First-principles data

Mo (space group Im-3m), ordered alloy formed by replacing 1 out of every 16 Mo atoms with La, neutral Mo15La supercell, space group Pm-3m | DFT (PBEsol) | average lattice parameter a referred to the host unit cell 3.162 Å